Computed values

Calculations on Zn3SnHg2S6 (P1) with PBEsol (remark: doubtful) yield a mean electronic relative permittivity of 8.055 and a long-wavelength refractive index (mean over directions) of 2.838.
Calculations on CsMg₃CdSb₃ (No. 25) with PBEsol (remark: doubtful) yield a mean electronic relative permittivity of 10.50 and a long-wavelength refractive index (mean over directions) of 3.240.
With PBEsol, we obtain for tristrontium aluminate (Sr₃Al₂O₆) (No. 167) a mean electronic relative permittivity of 3.630, a long-wavelength refractive index (mean over directions) of 1.905 and a birefringence (extraordinary less ordinary index) of 0.073. When Sr3Al2O6 (phase not stated) is measured, the refractive index is 1.728 (at 589 nm).
With PBEsol, we obtain for ordered Cs₀.₅Rb₁.₅PI₅ (No. 25) a mean electronic relative permittivity of 4.771 and a long-wavelength refractive index (mean over directions) of 2.184.
Calculations on ordered Hf₀.₅Zr₀.₅OSe (No. 25) with PBEsol (remark: doubtful) yield a mean electronic relative permittivity of 10.27 and a long-wavelength refractive index (mean over directions) of 3.204.
Calculations on LiH₃N₃C₃Se₃Cl (No. 160) with PBEsol (remark: doubtful) yield a mean electronic relative permittivity of 4.252 and a long-wavelength refractive index (mean over directions) of 2.062.
With PBEsol, we obtain for Ba₂ZrO₂Se₂ (No. 139) a mean electronic relative permittivity of 6.645 and a long-wavelength refractive index (mean over directions) of 2.578.
Calculations on tetragonal rutile tin(IV) oxide with PBEsol (remark: doubtful) yield a mean electronic relative permittivity of 4.637 and a long-wavelength refractive index (mean over directions) of 2.153. As measured, it has an electronic permittivity of 3.92 (rutile, low temperature) and a refractive index of 2 (mean index).
Calculations on Cd5SeTe4 (I-4) with PBEsol (remark: doubtful) yield a mean electronic relative permittivity of 9.479 and a long-wavelength refractive index (mean over directions) of 3.079.
Calculations on K₂AgAuTe₂ (No. 12) with EV93 yield a mean electronic relative permittivity of 4.824 and a long-wavelength refractive index (mean over directions) of 2.196.
Calculations on CsMg₄SbAs₂ (No. 123) with PBEsol (remark: doubtful) yield a mean electronic relative permittivity of 8.202 and a long-wavelength refractive index (mean over directions) of 2.864.
With PBEsol, we obtain for MgPbSSe (No. 187) (+0.8% biaxial strain in the (0001) plane) (remark: doubtful) a mean electronic relative permittivity of 10.54 and a long-wavelength refractive index (mean over directions) of 3.247.
Calculations on ordered Mg₀.₂₅Zn₀.₇₅Se₀.₂₅Te₀.₇₅ (No. 156) with PBEsol (remark: doubtful) yield a mean electronic relative permittivity of 7.870 and a long-wavelength refractive index (mean over directions) of 2.805.
With EV93, we obtain for CaB₂O₃F₂ (No. 157) a mean electronic relative permittivity of 2.640, a long-wavelength refractive index (mean over directions) of 1.625 and a birefringence (extraordinary less ordinary index) of -0.022.
With PBEsol, we obtain for Cs₂PdHg₂Cl₈ (No. 12) a mean electronic relative permittivity of 3.418 and a long-wavelength refractive index (mean over directions) of 1.849.
With PBEsol, we obtain for LiTlO (Pmmn) (remark: doubtful) a mean electronic relative permittivity of 8.582 and a long-wavelength refractive index (mean over directions) of 2.929.